DFT results

WO2(110) surface (space group #225), 3.5 Å thick
functional: GGA-PBEsol
work function Φ: 3.79 eV
experiment: WO2 (P21/c): work function 4.95 eV

PtPS(001) surface (space group #198), 8.7 Å thick
functional: r²SCAN+D3(BJ)
work function Φ: 5.43 eV

MnAu8Cu2, (110)-oriented film, about 8 Å thick, orientation given in the ordered crystal's axes, with palladium in place of the outermost gold
functional: WC
work function Φ: 4.79 eV

ScAuCuGa(110) surface (space group #216), 4.5 Å thick
functional: r²SCAN
work function Φ: 3.96 eV

Mg2Zr2Ti(110) surface (space group #139), 8.5 Å thick
functional: r²SCAN
work function Φ: 3.61 eV

YPd7Si2(100) surface (space group #139), 8.0 Å thick
functional: HSE12
work function Φ: 4.41 eV

CoPt3Ni3(010) surface (space group #44), 7.2 Å thick
functional: GGA-PBEsol
work function Φ: 5.23 eV

SrRh2As2(110) surface (space group #14), 7.8 Å thick
functional: HSE
work function Φ: 4.25 eV

ScZrRuGa (space group P4mm), (110) surface, 6.9 Å film
functional: r²SCAN
work function Φ: 4.15 eV

Pt2Ni(001) surface (space group #141), 11.4 Å thick
functional: vdW-DF-C09
work function Φ: 5.38 eV

Au2Sb (space group P63/mmc), (11-20) surface, 8.3 Å film
functional: HSE
work function Φ: 4.73 eV

ScGe (space group Pnma), (001) surface, 5.4 Å film
functional: MVS
work function Φ: 3.68 eV

Cu4MnSe4 (space group I-42m), (001) surface, 5.6 Å film
functional: GGA-PBEsol
work function Φ: 4.36 eV

Hf3Pd5 (space group P4/mmm), (110) surface, 4.8 Å film
functional: mBEEF
work function Φ: 4.16 eV

UHg2 (space group P6/mmm), (11-20) surface, 12.7 Å film
functional: TASK
remark: doubtful
work function Φ: 3.30 eV

CoPt2Ni3(10-10) surface (space group #164), 9.1 Å thick
functional: r²SCAN+rVV10
work function Φ: 4.99 eV

Pt3Ag2, (0001) film, about 12 Å thick
functional: r²SCAN
work function Φ: 5.91 eV

NbVC (space group C2/m), (010) surface, 6.0 Å film
functional: HSE
work function Φ: 3.28 eV

Pt2Au (space group I4/mmm), (110) surface, 7.9 Å film
functional: HSE
work function Φ: 5.58 eV

Au3Ag5(100) surface (space group #119), 8.1 Å thick
functional: HSE
work function Φ: 4.21 eV

SrRh2Zn, (11-20) film, about 11 Å thick (on the ordered crystal's own axes), with Ru for the outermost Rh
functional: HSE
work function Φ: 3.70 eV

Ta5W4Pt(110) surface (space group #123), 6.9 Å thick
functional: HSE
work function Φ: 4.88 eV

Sr2Ni2Sn2N(010) surface (space group #12), 6.2 Å thick
functional: GGA-PBEsol
work function Φ: 3.57 eV

Zr6AuAg(100) surface (space group #139), 11.2 Å thick
functional: HSE
work function Φ: 3.82 eV

Zr2MoB6(10-10) surface (space group #191), 9.3 Å thick
functional: GGA-PBEsol
work function Φ: 4.20 eV

Au3In4Sn2(100) surface (space group #119), 9.3 Å thick
functional: GGA-PBEsol
work function Φ: 4.38 eV

YScIrZn(110) surface (space group #216), 7.1 Å thick
functional: HSE
work function Φ: 3.52 eV

B2 ThSe(110) surface, 20.4 Å thick
functional: HSEsol
work function Φ: 2.34 eV

RuCo2Ni2Al5(11-20) surface (space group #8), 6.1 Å thick
functional: r²SCAN
work function Φ: 4.85 eV

SnGeSe3 (space group #162), isolated sheet, thickness 1 layer
functional: rev-vdW-DF2
work function Φ: 5.37 eV

marcasite-type RuN2(100) surface, 8.1 Å thick
functional: HSE
work function Φ: 4.49 eV

Fe3Pt, (100)-oriented film, ~7 Å thick
functional: r²SCAN
work function Φ: 4.61 eV